DFT (LDA) gives Co3CuAl4 (P4/mmm) a DOS within ~0.2 eV of E_F of 0.389 states/eV per atom.